Computed values

Within r²SCAN+rVV10, sulvanite-type Cu3TaTe4 (110) on top of cubic TiNiSn (110) is found to have a work of separation of 1.56 J/m², a shortest distance across of 2.45 Å and an interface dipole of 0.644 eV.
tetragonal BAsO4 (100)/cubic CsHgF3 (110) was studied in r²SCAN+rVV10 with HSE06 band edges, where its valence offset (film less substrate) equals -1.75 eV and its conduction offset (film less substrate) equals 2.66 eV.
Within r²SCAN, C1 Ta1 Ti1 (Imma) is found to have a bulk modulus of 196 GPa.
cubic YP (100)/B1 CdO (100) was studied in r²SCAN+rVV10 with HSE06 band edges (remark: this method failed a lab check: a barrier's change between two metals on one substrate), where its electron barrier equals -0.684 eV and its hole barrier equals 1.56 eV.
orthorhombic YGe3 (010) on top of zinc-blende BN (100) was studied in r²SCAN+rVV10 (remark: this method failed a lab check: work of separation), where its work of separation equals 2.85 J/m².
Within HSE06 with r²SCAN's spin-orbit shift, a bilayer with ZrNCl on top of GeS is found to have a calculated lower sheet's gap of 2.38 eV and a calculated upper sheet's gap of 2.88 eV.
Pm-3m RbMnF3(100) on Amm2 BaTiO3(100) was studied in r²SCAN+rVV10, where its work of separation equals 1.64 J/m², its shortest distance across equals 2.08 Å and its interface dipole equals 2.27 eV.
Fm-3m RbF(100) on Fm-3m BaO(100) was studied in r²SCAN+rVV10 with HSE06 band edges, where its valence offset (film less substrate) equals -3.90 eV and its conduction offset (film less substrate) equals 0.616 eV.
hexagonal TaB2 (0001) on top of hexagonal AlN (11-20), fit 3 was studied in r²SCAN+rVV10 (remark: this method failed a lab check: work of separation), where its work of separation equals 2.66 J/m².
Within r²SCAN+rVV10, a Ni (001)/YAlO3 (100) (orthorhombic perovskite structure) stack is found to have a spacing of 1.64 Å.
Within r²SCAN with HSE06 band edges, La on GaSb(110) (remark: this method failed a lab check: a barrier's change between two contacts on one III–V crystal; this method failed a lab check: a barrier's change between two nitrides or other such compounds on Si or Ge) is found to have an electron barrier of 0.0598 eV and a hole barrier of 0.478 eV.
tetragonal NdOBr (001)/orthorhombic CsPbBr3 (010) was studied in r²SCAN+rVV10 with HSE06 band edges (remark: 4f levels left out), where its valence offset (film less substrate) equals -2.05 eV and its conduction offset (film less substrate) equals 1.78 eV.
Within r²SCAN+rVV10, a Ni (111)/N-terminated MoN (11−20) (δ-MoN structure) stack is found to have a work of separation of 2.39 J/m², a work of adhesion (at most twice the metal's surface energy) of 2.39 J/m², a contact angle of 91.9 degrees and a spacing of 0.936 Å.
Within HSE06 with spin–orbit coupling, the interface of InAs with Al0.625Ga0.375As0.3125Sb0.6875 on InP(001) is found to have an electron barrier from the first layer into the second of 1.16 eV, a hole barrier from the first layer into the second of -0.197 eV, a calculated first layer's gap of 0.319 eV and a calculated second layer's gap of 1.28 eV.
Within r²SCAN, GaAl3P4 (P-43m) is found to have a magnetic moment of 0.00 μB/atom.
Within r²SCAN+rVV10 with HSE06 band edges, a Pt (001)/SrO-terminated SrTiO3 (001) (cubic perovskite structure) stack is found to have an electron barrier of 1.33 eV.
Fm-3m MgO(100) on I-42d AgGaTe2(101) was studied in r²SCAN+rVV10 with HSE06 band edges, where its valence offset (film less substrate) equals -1.64 eV and its conduction offset (film less substrate) equals 3.99 eV.
O1 Zn2 Zr4 (C2/m) was studied in r²SCAN, where its work of adhesion to Mg(0001) by r2SCAN equals 1.85 J/m², its energy of the interface with Mg(0001) by r2SCAN equals 0.40 J/m² and its wetting ratio with Mg(0001) by r2SCAN equals 1.51.
Bi1 Hf2 O8 Y1 (P2) was studied in GGA-PBEsol, where its density equals 8.47 g/cm³ and its energy above competing phases equals 52 meV/atom.
Ga4 O16 Ti5 (C2/m) was studied in r²SCAN, where its density equals 4.77 g/cm³, its energy above competing phases equals 12 meV/atom and its cohesive energy equals 6.03 eV/atom.
In1 Ni3 Sn1 (R-3m) (partner: GaN(10-10)) was studied in r²SCAN+rVV10 with HSE06's edges, where its Schottky barrier for electrons against GaN(10−10) by r2SCAN+rVV10 with HSE06's edges equals 1.58 eV and its Schottky barrier for holes against GaN(10−10) by r2SCAN+rVV10 with HSE06's edges equals 1.66 eV.
Ca2 Hf3 Mg2 O12 Zr1 (P4_1) was studied in r²SCAN, where its magnetic moment equals 0.00 μB/atom.
tetragonal MoSi2 (001) on top of tetragonal GeO2 (100) was studied in r²SCAN+rVV10 (remark: this method failed a lab check: work of separation), where its work of separation equals 1.79 J/m².
hexagonal TaSi2 (10-10)/cubic GaP (110) was studied in r²SCAN+rVV10 with HSE06 band edges (remark: this method failed a lab check: a barrier's change between two metals on one substrate), where its electron barrier equals 1.47 eV and its hole barrier equals 0.738 eV.
Within r²SCAN+rVV10 with HSE06 band edges, tetragonal Ti5Te4 (100)/cubic ZnTe (110) (remark: this method failed a lab check: a barrier's change between two metals on one substrate) is found to have an electron barrier of 0.436 eV and a hole barrier of 1.60 eV.
Within r²SCAN+rVV10 with HSE06 band edges, hexagonal ZnO (11-20)/pyroxene-type BiGaO3 (001) is found to have a valence offset (film less substrate) of -0.404 eV and a conduction offset (film less substrate) of -0.823 eV.
K0.5Na0.5Ta0.5Sb0.5O3/AgTaO3 on KNb0.5Sb0.5O3(001) was studied in a dielectric-dependent hybrid with spin–orbit coupling, where its hole barrier from the first layer into the second equals -0.980 eV, its calculated first layer's gap equals 5.19 eV and its calculated second layer's gap equals 3.24 eV.
Within r²SCAN, α-cristobalite silica (P4_12_12) is found to have a shear modulus of 43 GPa and a Young's modulus of 65 GPa. Experiment gives SiO2 (P41212) a shear modulus of 39.1 GPa (α-cristobalite, 298 K, isotropic average) and a Young's modulus of 65.17 GPa (α-cristobalite, 298 K, isotropic aggregate average from single-crystal elastic constants).
a Nb (110)/HfO2 (001) (baddeleyite structure) stack was studied in r²SCAN+rVV10 (remark: this method failed a lab check: a work of adhesion's change between two substrates), where its work of separation equals 2.32 J/m², its work of adhesion (at most twice the metal's surface energy) equals 2.32 J/m² and its contact angle equals 93.7 degrees.
Within r²SCAN+rVV10, cubic CoSi2 (110) on top of cubic SrO (100) (remark: this method failed a lab check: work of separation) is found to have a work of separation of 0.703 J/m².
Within r²SCAN+rVV10, Pnma GeSe(100) on Pnna GeAsSe(001) is found to have a work of separation of 0.305 J/m², a shortest distance across of 3.46 Å and an interface dipole of 0.00621 eV.
Within r²SCAN, Er/ZnS (001) is found to have an interface energy of -3.79 J/m².